Formula & Case & Method & Remark & Shortest bond from adsorbate S to surface Ga [Å] & Shortest hydrogen bond (S-H···F, from the adsorbate's H to the acceptor) [Å] & Largest change in S-H bond length on adsorption [Å] & Largest change in S-C bond length on adsorption [Å] \\
\hline
EtSH adsorbed on GaN(0001), with three F for every four top Ga atoms & adsorbed without dissociation, 0.95/nm² & r²SCAN+rVV10 & the slab has an unscreened polarization field; a bond of the surface opens & 2.36 & 2.00 & 0.018 & 0.014 \\